Computed values

rupture of the Si–N bond of SiH3–NHSiH3 (a model compound for polysilazane or hydrogen-rich nitride) by the combined action of HF and H3O⁺ in aqueous media, 3 extra explicit H2O, [preassociated etchant] = 1 M, associative mechanism by r²SCAN-D4/SMD//B3LYP-D4 (remark: this method missed its lab check; ωB97M-V's Si-N barriers are far below those from measured etch rates) => overall free-energy barrier ΔG‡ (25 °C, largest climb from the reactants or any earlier minimum) 33.0 kJ mol⁻¹, log10 of the per-bond transition state theory rate in s⁻¹ at 25 °C with 1 M preformed etchant complex 7.0
aqueous-phase Si-C bond scission by acidic hydrolysis (H3O⁺) in the Si(OH)2F-CH2SiH3 cluster model of SiC or SiCO, with 3 extra water molecules treated explicitly, 1 mol L⁻¹ etchant, direct pathway involving no adduct by ωB97M-V/SMD//B3LYP-D4 (remark: this method missed its lab check; probably too high, as the hydronium must stay beside the bond) => overall free-energy barrier ΔG‡ (25 °C, largest climb from the reactants or any earlier minimum) 172.2 kJ mol⁻¹, log10 of the per-bond transition state theory rate in s⁻¹ at 25 °C in 1 M etchant -17.4, base-10 logarithm of the second-order rate constant per bond in L/(mol·s) from the Eyring equation at 25 °C and infinite dilution -17.4